Simulation summary

Crystal; Method; Remark; log10 k_fwd (s⁻¹ per site, unit coverages) at 200 °C; log10 k_fwd (s⁻¹ per site, unit coverages) at 300 °C; log10 k_fwd (s⁻¹ per site, unit coverages) at 400 °C; Common logarithm of the rate constant of the back reaction in s⁻¹ per site, at 300 °C and unit coverages
the reaction cyclo[C(CHCH)CHCHCHCH]* + O* → cyclo[C(CCH)CHCHCHCH]* + OH* on Mo(110); harmonic transition-state theory on rev-vdW-DF2; this method missed its lab check on barriers; -4.3; -1.2; 1.0; 5.1
the reaction CH3CNC* + O* → CH2CNC* + OH* on Ru(0001); harmonic transition-state theory on rev-vdW-DF2; this method missed its lab check on barriers; -0.9; 1.5; 3.1; 5.7